DFT results

| formula | symmetry | case | theory | vacuum work function [eV] |
|---|---|---|---|---|
| Ti₄Co₃ | R3̄ | (022̄1) face | DFT-r2SCAN | 3.60 |
| Ta₂Nb₃Mo₂ | I4mm | (110) face | DFT-r2SCAN | 4.62 |
| ThHg6 | P4/mmm | (001) surface | DFT-r2SCAN | 3.74 |
| Mn₃Au₁₁ | C2/m | (100) face | DFT-r2SCAN | 4.81 |
| TaMo₄ | I4/m | (130) face | DFT-r2SCAN | 4.55 |
| Ta₂GeC | P6₃/mmc | (101̄0) face | DFT-r2SCAN | 4.03 |
| Ag₂Te₂S | C2/m | (001) face | r2SCAN+rVV10 | 5.07 |
| Tm₁₀In₃Sb₃ | P6̄2m | (101̄2) face | r2SCAN+rVV10 | 3.75 |
| BaPdGa6 | P4/mmm | (201) surface | DFT-r2SCAN | 3.39 |
| V₂P | Pnma | (210) face | DFT-r2SCAN | 4.44 |
| Y5Ga2O2 | Imma | (011) surface | DFT-r2SCAN | 3.11 |
| ZrAs | Fm3̄m | (100) face | DFT-r2SCAN | 3.75 |
| Hg₄In₃ | P1̄ | (111) face | DFT-r2SCAN | 3.96 |
| Y₆In₂N | Fm3̄m | (311) face | DFT-r2SCAN | 3.24 |
| Pd₄Cu₃Al₂ | P3̄m1 | (112̄0) face | DFT-r2SCAN | 4.71 |
| Zr₂NiAs | P2₁/m | (100) face, spin-restricted | r2SCAN+rVV10 | 4.16 |